Formula, Symmetry, System, Theory, Remark, Result
adsorbate-free W (110) facet, -, "surface W atom (bonded to 10 W, and to Cl and In of the adsorbate; 0.1 Å above the adsorbate-free surface's top heavy atom) beside reacted InCl3 (split into In (on W) and 3 × Cl (on W)), coverage 0.88 per nm²", r2SCAN on r2SCAN+rVV10 geometries, other products may be lower, "Bader atomic charge q(W) in the electronic ground state 0.17 e; net Bader charge of the core-ionized tungsten atom, core-hole charge included -0.41 e"
N1 Nb2, #162, W diffusing interstitially, r²SCAN, -, tungsten Bader net charge in the minimum-energy state -1.07 e
an extra W atom in amorphous TiO2, -, "charge +4, mean over cells' lowest sites", r²SCAN, a learned potential made the glass; charge or spin leaves the guest in some cells, QTAIM charge of W 2.73 e; net magnetic moment (spin) 0.7 μ_B
"monoclinic HfO2(001) after amination, with bridge-bonded NH2 at 3.8 nm⁻² and bridge-bonded OH at 3.8 nm⁻²", -, "W atom (in C6O6W; bonded to 6 C) of reacted W(CO)6 (turned into C6H2NO6W (with NH2 from the slab, on Hf)), coverage 0.95 per nm²", r2SCAN on r2SCAN+rVV10 geometries, "the surface is metastable, as it has a lower form; other products may be lower", "Bader atomic charge q(W) in the electronic ground state 1.57 e; net Bader charge of the core-ionized tungsten atom, core-hole charge included 1.29 e; adsorbate Bader electron gain in the core-hole state (overstates charge transfer) 0.16"